| crystal | symmetry | functional | remark | 2D magnetization M2D of a freestanding layer [μB per nm²] |
|---|---|---|---|---|
| Tb2OBr3 | C2/m | r2SCAN+rVV10 | 4f moments left out | 0 |